Task: estimate the r2SCAN result for interstitial C diffusion in TiO$_{2}$ (I4$_{1}$/amd) (anatase, +4 charge state).
Answer: E$_{m}$ (3D) 1.41 eV

Q: What does HSE06 give for interstitial Ru diffusion in Y$_{2}$O$_{3}$ (Ia$\bar{3}$) (bixbyite, +2 charge state) (remark: At the highest saddle the closed shell isn't the lowest electronic state; If the spin changes on the way, to 2 unpaired electrons, the barrier in r2SCAN could be as low as 3.00 eV; If the spin changes on the way, to 2 unpaired electrons, the barrier in HSE06 could be as low as 3.08 eV; If the spin changes on the way, to 4 unpaired electrons, the barrier in r2SCAN in the smaller cell could be as low as 3.35 eV)?
A: The E$_{m}$ (3D) is 3.88 eV.

Q: What does r2SCAN on a learned potential's paths give for B vacancy diffusion in Nb$_{2}$RuB$_{2}$ (P4/mnc) (path: the easiest)?
A: The diffusion energy barrier is 4.07 eV.

Task: estimate the RPA+ on HSE06's orbitals result for La-vacancy-assisted migration of La-site Ge in La$_{2}$O$_{3}$ (hexagonal, -2 charge state) (remark: The lowest form's or the saddle's largest moves, in the smaller cell and then in HSE06, add up to over 0.8 Å, so HSE06's value is less sure; this method missed its lab check).
Answer: E$_{mig}$ (within the (0 0 1) plane) 2.23 eV

Task: estimate the r2SCAN result for interstitial vanadium diffusion in Si (diamond-cubic, +2 charge state, unpaired electrons: 3).
Answer: E$_{m}$ (3D) 1.59 eV

Task: estimate the r2SCAN result for interstitial Co diffusion in SrTiO$_{3}$ (tetragonal, +3 charge state, unpaired electrons: 2) (remark: If the spin changes on the way, to 4 unpaired electrons, the barrier in HSE06 could be as low as 1.76 eV; this method missed its lab check).
Answer: E$_{m}$ (3D) 1.83 eV

Q: What does r2SCAN+rVV10 on a learned potential's paths give for In migration by the interstitial mechanism in In7GaP8 (F-43m) (charge: 3, path: the easiest)?
A: The diffusion energy barrier is 0.93 eV.

Task: estimate the r2SCAN on a learned potential's paths result for Mo vacancy diffusion in C15 HfMo$_{2}$ (path: the easiest).
Answer: diffusion energy barrier 1.31 eV

Q: What does HSE06 give for interstitial H diffusion in ZnTe (F$\bar{4}$3m) (zinc-blende, -1 charge state)?
A: The E$_{m}$ (3D) is 1.00 eV.

Task: estimate the CCSD(T) embedded in RPA+ result for interstitial Ni diffusion in WSe$_{2}$ (bulk 2H, neutral) (remark: It changes RPA+ by unusually much, and no larger region or basis confirmed that; this method missed its lab check).
Answer: E$_{mig}$ (within the (0 0 1) plane) 1.40 eV

Q: What does HSE06 give for P migration by the interstitial mechanism in BN (P63/mmc) (hexagonal, charge -1)?
A: The E$_{mig}$ within the (0 0 1) plane is 0.58 eV.

Q: What does HSE06 give for interstitial Zr diffusion in GaP (F$\bar{4}$3m) (zinc-blende, neutral, unpaired electrons: 2)?
A: The E$_{m}$ (3D) is 1.54 eV.

Task: estimate the HSE06 result for interstitial He diffusion in SiGe (ordered zinc-blende, neutral).
Answer: E$_{m}$ (3D) 0.70 eV

Task: estimate the RPA+ on r2SCAN's orbitals result for interstitial As diffusion in GaN (wurtzite, -1 charge state) (remark: In r2SCAN a form with the displaced host atom further from the guest, or the host further rearranged, lies up to 0.3 eV below the lowest compact form; this method missed its lab check).
Answer: E$_{mig}$ (within the (0 0 1) plane) 1.58 eV

Q: What does r2SCAN give for Ga migration by the interstitial mechanism in SiC (P63mc) (4H, charge +3)?
A: The E$_{mig}$ within the (0 0 1) plane is 1.61 eV and the 3D migration energy E$_{m}$ (upper bound) is 2.76 eV.

Q: What does RPA+ on r2SCAN's orbitals give for Si migration by the interstitial mechanism in CdTe (zinc-blende, charge +2) (remark: this method missed its lab check)?
A: The E$_{m}$ (3D) is 0.69 eV.

Q: What does r2SCAN give for Zn-vacancy-assisted migration of Zn-site Ti in ZnO (wurtzite, neutral) (remark: this method missed its lab check)?
A: The E$_{mig}$ (within the (0 0 1) plane) is 1.39 eV.

Task: estimate the r2SCAN on a learned potential's paths result for Sr vacancy diffusion in orthorhombic SrCuO$_{2}$ (ion charge: 2, path: the easiest).
Answer: diffusion energy barrier 1.43 eV

Task: estimate the HSE06 result for interstitial N diffusion in HfSiO$_{4}$ (zircon-type, -3 charge state) (remark: this method missed its lab check).
Answer: diffusion barrier along [0 1 0] 1.66 eV

Task: estimate the RPA+ on r2SCAN's orbitals result for interstitial Pt diffusion in ZnS (zinc-blende, neutral) (remark: this method missed its lab check).
Answer: E$_{m}$ (3D) 1.03 eV

Task: estimate the RPA+ on r2SCAN's orbitals result for interstitial Au diffusion in Si$_{3}$N$_{4}$ (β-phase, +1 charge state) (remark: this method missed its lab check).
Answer: diffusion barrier along [0 0 1] 0.19 eV

Q: What does HSE06 give for interstitial Co diffusion in WS$_{2}$ (bulk 2H, +1 charge state, unpaired electrons: 2) (remark: In earlier runs, with structures that HSE06 relaxed itself, its barrier was 0.54 eV, so r2SCAN's may not suit this or the later methods; this method missed its lab check)?
A: The E$_{mig}$ (within the (0 0 1) plane) is 0.40 eV.

Task: estimate the r2SCAN result for Ru-vacancy-assisted migration of Ru-site Ge in Ru (P6$_{3}$/mmc) (hcp).
Answer: E$_{m}$ (3D) 2.04 eV, maximum saddle-point energy of jumps in which the solute moves 0.59 eV, diffusion activation energy 4.45 eV, vacancy formation energy E$_{f}$ 2.89 eV and E$_{b}$(sol–vac) (attraction positive) 0.48 eV

Task: estimate the RPA+ on r2SCAN's orbitals result for interstitial W diffusion in GaAs (zinc-blende, neutral) (remark: At the highest saddle the closed shell isn't the lowest electronic state; If the spin changes on the way, to 2 unpaired electrons, the barrier in r2SCAN in the smaller cell could be as low as 1.54 eV; r2SCAN's gap at that k-point is only 0.18 eV in one structure, and the RPA is unsure at small gaps).
Answer: E$_{m}$ (3D) 1.97 eV

Q: What does r2SCAN on a learned potential's paths give for interstitial Al diffusion in Al$_{6}$Ge$_{5}$ (R$\bar{3}$c) (path: the easiest) (remark: The barrier in all three directions came out 0.08 eV below that of the easiest path, which can't be so. The two calculations differ in their size corrections or in the hops that they took to DFT, and both are that unsure)?
A: The diffusion energy barrier is 0.33 eV.

Q: What does r2SCAN on a learned potential's paths give for Ca vacancy diffusion in Ca (Im$\bar{3}$m) (path: the easiest)?
A: The diffusion energy barrier is 0.16 eV.

Q: What does RPA+ on HSE06's orbitals give for interstitial S diffusion in MgO (rock-salt, +2 charge state) (remark: this method missed its lab check)?
A: The E$_{mig}$ (within the (1 1 1) plane) is 0.59 eV.

Task: estimate the r2SCAN result for Sn-vacancy-assisted migration of Sn-site Ge in SnO$_{2}$ (P4$_{2}$/mnm) (rutile, -4 charge state) (remark: r2SCAN's barrier changed by -0.31 eV from the smaller supercell to the larger, so it may not be converged in the cell's size).
Answer: E$_{m}$ (3D) 2.58 eV and maximum saddle-point energy of jumps in which the solute moves 2.58 eV

Task: estimate the r2SCAN result for interstitial Co diffusion in HfO$_{2}$ (polar orthorhombic, +3 charge state) (remark: At the highest saddle the closed shell isn't the lowest electronic state; If the spin changes on the way, to 4 unpaired electrons, the barrier in r2SCAN could be as low as 2.86 eV; If the spin changes on the way, to 4 unpaired electrons, the barrier in HSE06 could be as low as 2.84 eV; If the spin changes on the way, to 2 unpaired electrons, the barrier in r2SCAN in the smaller cell could be as low as 3.11 eV; this method missed its lab check).
Answer: diffusion barrier along [0 0 1] 3.52 eV

Q: What does HSE06 give for interstitial K diffusion in AlAs (F$\bar{4}$3m) (zinc-blende, +1 charge state)?
A: The E$_{m}$ (3D) is 1.16 eV.

Q: What does HSE06 give for interstitial Ga diffusion in ZrO$_{2}$ (P2$_{1}$/c) (monoclinic, +3 charge state)?
A: The E$_{mig}$ within the (1 0 0) plane is 2.28 eV.

Q: What does r2SCAN on a learned potential's paths give for Ni migration by the vacancy mechanism in FeNi3 (I4/mmm) (path: the easiest)?
A: The diffusion energy barrier is 1.47 eV.